Computed values

According to HISS, the La_Hf–Hᵢ pair in monoclinic HfO₂ (net spin 0 μB at charge 0 and 1 μB at charge -1) (remark: one charge is never the lowest (negative U); the host also self-traps holes; such values missed their lab check) has a vertical emission energy for radiative capture of a hole by the defect in charge state -1 of 5.25 eV.
According to HSE06 hybrid DFT, the point defect C_N in β-Si₃N₄ (on the N site with 3 Si neighbours at a mean 1.73 Å, net spin 1 μB at charge 0 and 0 μB at charge -1, in a metastable form at charge -1) (remark: such energies were too low in their lab check) has a vertical optical emission energy, conduction band to defect, charge 0 before capture of 2.44 eV, a vertical excitation energy from the defect level to the CBM, initial charge state -1 of 4.13 eV, a vertical emission energy for radiative capture of a hole by the defect in charge state -1 of 1.64 eV and a vertical optical transition energy for hole ionization at q = 0 of 3.32 eV.